Simulation summary

Task: estimate the r2SCAN+rVV10 result for a Pca2_1 ZrO2 (101) slab in vacuum (8 cation layers) (polar axis c, with 1 NH3 taken up on each face per 37 Å² cell) (remark: not checked against measurements; it may have no barrier to the lower form; only metastable).
Answer: layer-averaged bond length for cation layer 1 (layer 1 at the positive polar face) 2.097 Å, layer-averaged bond length for cation layer 2 (layer 1 at the positive polar face) 2.120 Å, layer-averaged bond length for cation layer 3 (layer 1 at the positive polar face) 2.135 Å, layer-averaged bond length for cation layer 4 (layer 1 at the positive polar face) 2.124 Å, layer-averaged bond length for cation layer 5 (layer 1 at the positive polar face) 2.134 Å and layer-averaged bond length for cation layer 6 (layer 1 at the positive polar face) 2.136 Å

Q: What does r2SCAN+rVV10 give for a free-standing (001) film of 4 cation layers cut from tetragonal (P42/nmc) HfO2 (indexed on a 3.6 × 3.6 × 5.2 Å cell, with 2 H2O taken up on each face per 25 Å² cell) (remark: not checked against measurements; the film left that phase as it relaxed, and what it became depends on the search)?
A: The mean cation–anion bond length in cation layer 1 (numbered from the surface, average of the two faces) is 2.128 Å and the mean cation–anion bond length in cation layer 2 (numbered from the surface, average of the two faces) is 2.129 Å.

Task: estimate the r2SCAN+rVV10 result for an m-Hf0.5Zr0.5O2 (001) slab in vacuum (P21/c, 6 cation layers) (Hf and Zr in alternate planes, with 3 H2O taken up on each face per 27 Å² cell) (remark: not checked against measurements; some molecules are loosely bound and turn easily; sensitive to the arrangement of H).
Answer: layer-averaged bond length for cation layer 1 (layer 1 at the face with the higher vacuum level) 2.145 Å, layer-averaged bond length for cation layer 2 (layer 1 at the face with the higher vacuum level) 2.135 Å, layer-averaged bond length for cation layer 3 (layer 1 at the face with the higher vacuum level) 2.134 Å, layer-averaged bond length for cation layer 4 (layer 1 at the face with the higher vacuum level) 2.134 Å, layer-averaged bond length for cation layer 5 (layer 1 at the face with the higher vacuum level) 2.135 Å and layer-averaged bond length for cation layer 6 (layer 1 at the face with the higher vacuum level) 2.132 Å